1. H$_{5}$KMgNa$_{2}$ [Immm, No. 71]: r²SCAN+D4 (remark: without LO-TO splitting) highest Γ-point phonon frequency 1449 cm^-1
2. CaO$_{2}$ [Cmcm, No. 63], lattice fixed to that of SrO$_{2}$: DFT (r2SCAN) (remark: without LO-TO splitting) highest Γ-point phonon frequency 849 cm^-1
3. Sc2SnSe5 [P-1]: PET-OMAD-S+D3(BJ) (machine-learned potential) (remark: without LO-TO splitting) highest Γ-point phonon frequency 273 cm^-1
4. ordered Sr$_{0.5}$Ca$_{0.5}$Sb$_{2}$ [P$\bar{1}$, No. 2]: PET-OMat-S (machine-learned potential) (remark: without LO-TO splitting) highest Γ-point phonon frequency 158 cm^-1
5. InMoNi$_{6}$ [P4/mmm, No. 123]: PET-OMat-S (machine-learned potential) (remark: without LO-TO splitting) highest Γ-point phonon frequency 266 cm^-1
6. Ba$_{2}$CuSe$_{3}$ [Immm, No. 71]: optB88-vdW (remark: without LO-TO splitting) highest Γ-point phonon frequency 219 cm^-1
7. F$_{3}$OW [Cmcm, No. 63], (100) biaxial strain, ε$_{∥}$ = +2.4%, ε$_{⊥}$ = 0: rVV10 (remark: without LO-TO splitting) highest Γ-point phonon frequency 734 cm^-1
8. Pb$_{6}$S$_{2}$Se$_{3}$Te [C2/m, No. 12]: DFT (r2SCAN) (remark: without LO-TO splitting) highest Γ-point phonon frequency 187 cm^-1
9. LaPtSi [I4$_{1}$md, No. 109], (001) biaxial strain, ε$_{∥}$ = -1.5%, ε$_{⊥}$ = 0: DFT (r2SCAN) (remark: without LO-TO splitting) highest Γ-point phonon frequency 342 cm^-1
10. LaCoPoO6 [P312]: hybrid DFT (HSE06) (remark: without LO-TO splitting) highest Γ-point phonon frequency 679 cm^-1
11. RhS$_{2}$Te [C2/m, No. 12], (001)-plane biaxial strain: +0.8%: DFT (r2SCAN) (remark: without LO-TO splitting) highest Γ-point phonon frequency 357 cm^-1
12. InMgPt$_{2}$ [P4/mmm, No. 123]: hybrid DFT (HSE06) (remark: without LO-TO splitting) highest Γ-point phonon frequency 281 cm^-1
13. GaIn$_{2}$N$_{5}$Y$_{2}$ [R$\bar{3}$m, No. 166], (10$\bar{1}$0) biaxial strain, ε$_{∥}$ = -2.25%, ε$_{⊥}$ = 0: hybrid DFT (HSE06) (remark: without LO-TO splitting) highest Γ-point phonon frequency 649 cm^-1
14. CoO$_{2}$Se$_{2}$Sr$_{2}$Zn [P3m1, No. 156], [11$\bar{2}$0] axis strained uniaxially by -1%: CHGNet 0.3.0+D3(BJ) (machine-learned potential) (remark: not the ground state; without LO-TO splitting) highest Γ-point phonon frequency 550 cm^-1
15. α-B [R-3m], at 5 GPa: DFT-PBEsol (remark: without LO-TO splitting) highest Γ-point phonon frequency 1211 cm^-1
16. 1:2 ordered perovskite Ba$_{3}$CaO$_{9}$Ta$_{2}$: MACE-MPA-0 (machine-learned potential) (remark: without LO-TO splitting) highest Γ-point phonon frequency 783 cm^-1